Simulation summary

the reaction cyclo[CCHCH(O)CHCH]* → cyclo[CCCHCH(O)CH]* + H* on Rh(100) by r2SCAN+rVV10//rev-vdW-DF2 (remark: the same calculation in rev-vdW-DF2 missed its lab check) → reaction barrier measured from the adsorbed reactant 0.59 eV
Mn6 cluster adsorbed on clean TaC(100), unreacted with the surface by r2SCAN+rVV10 (remark: this method missed its lab check) → relative energy of the upright or heaped isomer with respect to the flat-lying isomer 0.32 eV
non-crystalline GaF3, reaction Ga(C2H5)3* → Ga vacancy + Ga(C2H5)3(g) at a top Ga atom (originally bonded to 5 F), cell area 1.39 nm² by RPBE//r2SCAN+rVV10 (remark: not checked against measurements; a state may be metastable; one site of one small amorphous model) → E_des of the etch product 1.23 eV
wurtzite AlN [P63mc], O on N's site next to Zr on Al's site, charge +1, spin 1/2, about Cs symmetry, nucleus: Zr with 4 N at 2.04 to 2.69 Å and 1 O at 2.20 Å, part of the defect and with the most spin by PBEsol on HSE06 geometries (remark: not checked against measurements) → C_Q(⁹¹Zr) 14.8 MHz
lone HF molecule on free-standing 2D 1H-MoS2 with one S vacancy in the top plane and one in the bottom plane, as close as possible by RPBE-D3(0) on r2SCAN+rVV10 geometries (remark: r2SCAN+rVV10 missed its lab check on the few such cases measured; one such state, which may not be the lowest) → ΔE_diss for dissociative adsorption, negative if exothermic from the free gas -0.80 eV
CH3CC* on Si-terminated RhSi(011) (MnP prototype, b < a < c) at a preadsorbed Si coverage of 15.2 nm⁻², A = 1.58 nm² by rev-vdW-DF2 → shortest adsorbate-to-substrate C–Si bond distance 1.90 angstrom, longest carbon-carbon bond length in the adsorbate 1.53 angstrom, d(C–H) in the adsorbate 1.10 angstrom
HfSiO4 [I41/amd], Sc on Hf's site, charge 0, spin 1/2, about C1 symmetry, nucleus: Sc with 8 O at 2.08 to 2.71 Å, part of the defect, 2.71 Å from the atom with the most spin by r2SCAN on HSE06 geometries (remark: a lower, rearranged state exists) → net unpaired spin inside the atomic Voronoi polyhedron -0.002 electrons
polar orthorhombic (Pca21) HfO2 with Ba on 3.12% of the cation sites and Mo on 3.12% of the cation sites, stress-free, one quasi-random Hf30BaMoO64 cell, lowest unconstrained path found for polarization reversal in 32 formula units by HSE06 on r2SCAN+rVV10 geometries → computed band gap (at the transition state) 3.57 eV
formation of CH3O* and H* from CH3OH* on the Ru(0001) slab with Cp preadsorbed at a surface density of 1.3 nm⁻², A = 1.59 nm² by optB88-vdW//rev-vdW-DF2 (remark: the same calculation in rev-vdW-DF2 missed its lab check on clean surfaces' barriers) → reaction barrier measured from the adsorbed reactant 0.66 eV, reverse activation barrier from the separately adsorbed products 1.29 eV
bare tetragonal SrTiO3(001), TiO2-ended, after 2.5 O per nm² were each replaced by 2 F, reaction O(surface) + 2 HF(g) → 2 F(surface) + H2O(g), cell area 1.21 nm² by RPBE//r2SCAN+rVV10 (remark: not checked against measurements) → mean energy change of the reaction on going from zero to this coverage -2.10 eV, mean energy change of the reaction on going from 0.8 nm⁻² to this coverage -2.06 eV
Mg diffusion along the coincidence interface of Cu(111) with Ru(0001), matched at 13:12 surface cells, rotated by 16.1°, Ru strained by -2.7% and -2.7% by RPBE (remark: the same calculation in r2SCAN missed its lab check; an idealized interface) → relative energy of substitutional Mg, referenced to the most stable Mg state there 0.00 eV, energy of the Mg_Cu–V_Cu pair relative to the most stable Mg state there 0.65 eV
acid hydrolysis of the Si–N bond of Si(NH2)2-NH in the Si(NH2)2NH(SiH2NH)3 ring (silicon nitride cluster model) with H3O⁺ in aqueous solution, 3 added explicit waters, c(etchant) = 1 mol/L, associative path instead of the lowest path located by LC-ωPBE-D3(BJ)/SMD//B3LYP-D4 (remark: this method missed its lab check; ωB97M-V's Si-N barriers are far below those from measured etch rates) → free energy of activation ΔG_act (25 °C, max. rise from reactants or any prior minimum) 63.5 kJ mol⁻¹
non-crystalline In–Ga–Zn oxide with [In]:[Ga]:[Zn] = 4:1:1, O atom (neighbours In at 2.13 Å (which has 6 O), In at 2.27 Å (6 O), In at 2.28 Å (6 O), In at 2.35 Å (6 O)), quenched sample no. 5, free of defects by r2SCAN meta-GGA (remark: not checked against measurements; a learned potential made the glass) → initial-state O 1s core-level binding energy shift relative to the O average in the defect-free film 0.21 eV
gaseous SiH2(tBu), name: (tert-butyl)dihydridosilicon by binary-encounter-Bethe (BEB) theory on G0W0 levels//ωB97X-D3(BJ) (remark: not checked against measurements) → 10 eV total electron ionisation (EI) cross-section 0.294 Å², 12 eV total electron ionisation (EI) cross-section 0.799 Å², 15 eV total electron ionisation (EI) cross-section 2.56 Å², 20 eV total electron ionisation (EI) cross-section 6.45 Å², 30 eV total electron ionisation (EI) cross-section 11.8 Å², 50 eV total electron ionisation (EI) cross-section 15.7 Å²
indium zinc oxide (amorphous, 2 In per 1 Zn), In atom (bonded to 4 O at 2.00 to 2.15 Å), quenched sample no. 7, free of defects by HSE06 on r2SCAN geometries (remark: such values missed their lab check, which had only other elements; a learned potential made the glass; the sign means little, as η is near 1) → indium-115 quadrupolar coupling C_Q -264 MHz
clean wurtzite ZnO(10-10) surface, reaction InMe2* → InMe* + Me* (further dissociation; following InMe3 → InMe2* + Me*; the grafted In is bonded to two O of the surface), surface supercell of 1.34 nm² by r2SCAN+rVV10 → ZPVE correction to the activation barrier -0.02 eV, difference in zero-point energy between products and reactants (products minus reactants) -0.01 eV
amorphous In-Ga-Zn oxide (In:Ga:Zn = 2:1:2), O atom (bonded to 1 In, 1 Ga and 1 Zn; 3.69 Å from the defect) at an O vacancy with one H 2.2 Å away (charge -1; as H on metal; the missing O was bonded to 2 In and 1 Zn; the metals nearest to the vacant site are Zn at 1.7 Å, In at 2.0 Å, In at 2.4 Å, Zn at 2.9 Å and Ga at 3.5 Å) by LAK on r2SCAN geometries (remark: such values missed their lab check; a learned potential made the glass; metals trap two of the electrons, and in HSE06 such forms are almost never as stable as charge +1) → C_Q(¹⁷O) 4.50 MHz
zinc-blende Si0.5Ge0.5, carbon–vacancy defect pair (CSi–VGe), ordered alloy, total magnetic moment 0 μB for q = 0 and 1 μB for q = -1 by DD-r2SCAN (remark: the same atoms are lower as another defect; the spin is unsure; may be a broken-symmetry spin state; other motions may carry the capture; the carrier changes its orbital on the way; such barriers missed their lab check, and real ones can be far lower) → activation barrier for capture of an electron at charge 0, Marcus model 0.15 eV
bare NiSi(010), in the setting Pnma, whose b is the shortest axis, surface Si atom (bonded to 4 Ni and Si, and to Zr of the adsorbate; 0.2 Å above the adsorbate-free surface's top heavy atom) beside intact adsorbed ZrCp(NMe2)3, coverage 0.44 per nm² by r2SCAN ΔSCF on r2SCAN+rVV10 geometries (remark: its lab check passed, but had no case like this; the thin slab distorts; the surface is metastable, as it has a lower form; partly dissociated, with a bond stretched by over 18%) → Si 2p3/2 BE (vs. E_F, one-point calibration to experiment) 98.76 eV, ΔE_B(Si 2p3/2) relative to the substrate line -0.81 eV, Si 2p3/2 CLS in the initial-state approximation, relative to the substrate peak -0.69 eV, final-state (screening) contribution to the Si 2p3/2 binding energy shift from the substrate line -0.12 eV
α-Al2O3 [R-3c], Cl on O's site, net spin 1 μB at charge 0 and 0 μB at charge -1 by r2SCAN meta-GGA (remark: one charge is never the lowest (negative U); from an extrapolated curve; such barriers missed their lab check, and real ones can be far lower) → activation barrier for capture of an electron at charge 0, Marcus model 0.18 eV
the gas-phase dissociative ionization e⁻ + Cu(nacnac)(OH2) → Cu(nacnac) + H2O⁺ + 2 e⁻, nacnac: N,N'-dimethyl-2,4-pentanediiminato by r2SCAN-D4//ωB97X-D3(BJ) (remark: not checked against measurements) → thermochemical threshold E_th(0 K) 12.70 eV
zirconium silicate (ZrSiO4) [#141], fluorine–yttrium defect pair (FO–YZr), most favourable atomic arrangement for each defect charge by HSE06 hybrid DFT (remark: the supercell may bias an open shell's anisotropy; not checked against measurements) → ε(+1/0) − E_VBM at ΔV/V = -1.5% (hydrostatic) 0.002 eV, ε(+1/0) − E_VBM at ΔV/V = +1.5% (hydrostatic) 0.044 eV, ε(+1/0) − E_VBM at +2% biaxial (001) strain 0.065 eV, thermodynamic transition level (+1/0) relative to the valence band maximum, uniaxial stress along [100] giving -1% strain, energetically preferred orientation 0.027 eV, thermodynamic transition level (+1/0) relative to the valence band maximum, uniaxial stress along [100] giving +1% strain, energetically preferred orientation 0.039 eV
monoclinic zirconium dioxide, substitutional rhodium on the zirconium site (RhZr), charge 0, spin 1/2, about C1 symmetry, nucleus: Zr with 7 O at 2.07 to 2.27 Å, 3.61 Å from the atom with the most spin by r2SCAN on HSE06 geometries (remark: hardly checked against measurements for such a metal; the isotropic part is numerically unsure by about 3 MHz; the isotropic part lacks core polarization; in a test radical the isotropic part was over 25% off the all-electron value) → isotropic component of the ⁹¹Zr hyperfine tensor -3.67 MHz
zinc-blende ZnTe, substitutional phosphorus on the tellurium site (PTe), charge state -1 by r2SCAN meta-GGA → P–Zn distance to the 4 nearest Zn neighbors 2.32 angstrom, stretching force constant between phosphorus and each of its 4 nearest zinc atoms 6.1 eV/Å²